First-principles data

| Formula | Symmetry | Case | Theory | Remark | Vacuum work function [eV] |
|---|---|---|---|---|---|
| MgNi₃ | No. 194 | (0001) surface, 4.1 Å film | HSE06 | doubtful | 3.77 |
| Ti2TaFe | P4/mmm | (110) surface, 12.6 Å film | HSE06 | - | 4.35 |
| V8Mo4Cr | C2/m | (110) surface, 7.6 Å film | HSE03 | - | 3.87 |
| Mn3N2 | R-3c | (0001) surface, 6.8 Å film | PBEsol | - | 5.39 |
| RhPt₄ | No. 87 | (110) surface, 4.4 Å film | r2SCAN | - | 5.57 |
| Mg5Rh6Bi | - | (010) film, about 13 Å thick ({110} on the underlying cubic axes), with Zn for the outermost Mg | HSE06 | - | 4.62 |
| SnGe3 | R-3 | (11-20) surface, 10.3 Å film | BLYP | - | 4.25 |
| CeRuSn | C2/m | (001) surface, 19.2 Å film | LDA | - | 4.33 |